Calculated properties

orthorhombic AlZr6C4 [Cmcm, orthorhombic] / r2SCAN / reflectance at 450 nm 44 % / reflectance at 550 nm 45 % / reflectance at 633 nm 43 % / reflectance at 650 nm 43 %
monoclinic Pt2RhSr8 [C2/m, monoclinic] / r2SCAN / 4d-projected electron count per Rh site in the occupied bands 9.2 / centroid of the occupied Rh 4d PDOS (E_F = 0) -1.65 eV / 5d-projected electron count per Pt site in the occupied bands 9.6 / centroid of the occupied Pt 5d PDOS (E_F = 0) -2.79 eV
monoclinic BiO2 [C2/c, monoclinic] / r2SCAN / n-type DOS effective mass 1.3 m₀ / effective conduction band density of states (300 K) 3.9e+19 per cm³ / energy separation between the two lowest conduction bands 1.26 eV / effective mass of a hole (m*_h) 3.1 m₀ / valence band DOS mass 8.2 m₀ / hole effective density of states (Nv) at room temperature 5.9e+20 per cm³
monoclinic Sc2TmTl3Te6 [C2/m, monoclinic] / r²SCAN+rVV10 / splitting of the top two valence bands 0.92 eV
monoclinic Pd3Sr2O8 [C2/m, monoclinic] / HSE06 / computed E_g^dir 2.67 eV / computed E_g (with SOC) 2.60 eV
trigonal Fe2MgBa3O9 [P-3m1, trigonal] / HSE06 / computed E_g (one spin channel) 2.17 eV
tetragonal SnRhBa [P4/nmm, tetragonal] / r2SCAN / plasma frequency 3.19 eV / √⟨v_F²⟩ 3.77 ×10⁵ m/s / ρ_0λ product 19.3 ×10⁻¹⁶ Ω m² / lowest plasma frequency ω_p 2.76 eV / maximum plasma frequency 3.39 eV / resistivity scaling figure of merit ρλ for the best axis 17.3 ×10⁻¹⁶ Ω m²
C20H12CuN2O4 [C2/c] / r²SCAN+rVV10 / 2p-projected electron count per N site in the occupied bands 3.4 / centre of gravity of the occupied N 2p states with respect to the top of the valence band -5.37 eV / 1s-projected electron count per H site in the occupied bands 0.7 / centre of gravity of the occupied H 1s states with respect to the top of the valence band -6.26 eV / 3d-projected electron count per Cu site in the occupied bands 9.3 / centre of gravity of the occupied Cu 3d states with respect to the top of the valence band -2.24 eV
La5Co2B6 [R-3m] / r2SCAN / reflectance at 450 nm 59 % / reflectance at 550 nm 57 % / reflectance at 633 nm 57 % / reflectance at 650 nm 57 %
monoclinic IrNi3Ge4 [Pm, monoclinic] / r2SCAN / worst-axis resistivity scaling figure of merit ρ_0 × λ 34.9 ×10⁻¹⁶ Ω m²
monoclinic LaCH [C2/m, monoclinic] / r2SCAN / imaginary part of the interband dielectric function at 3 eV 2.2 / imaginary part of the interband dielectric function at 5 eV 3.1
rhombohedral K2AtCl [R-3m, rhombohedral] / r²SCAN+rVV10 / K–Cl nearest-neighbor distance 3.19 Å / K–At nearest-neighbor distance 3.53 Å
monoclinic Al2Ni4Y2La [C2/m, monoclinic] / r2SCAN / Fermi-level DOS projected onto La 5d orbitals (per eV per La atom) 0.82 / Fermi-level DOS projected onto La 4f orbitals (per eV per La atom) 0.076 / Fermi-level DOS projected onto Y 4d orbitals (per eV per Y atom) 0.73 / Fermi-level DOS projected onto Ni 3d orbitals (per eV per Ni atom) 0.48 / Fermi-level DOS projected onto Al 3p orbitals (per eV per Al atom) 0.51
HP-KB3O5 [C2/c] / r2SCAN / distance to the convex hull 5 meV/atom / cohesive energy E_c 6.32 eV atom⁻¹ / crystal density 2.71 g/cc
rhombohedral USr3S6 [R-3c, rhombohedral] / r²SCAN+rVV10 / zz component of the S electric-field-gradient tensor in its principal axis system 1.24 ×10²¹ V/m² / η of the EFG at S 0.36 / unsigned quadrupole coupling constant (QCC) of S 2.08 MHz / highest zero-field quadrupole resonance frequency of the S nuclei 1.06 MHz
monoclinic NiBa2Br6 [P21/c, monoclinic] / r²SCAN+U+rVV10 / average Bader charge of Ba 1.57 e / average Bader charge of Ni 1.02 e / average Bader charge of Br -0.69 e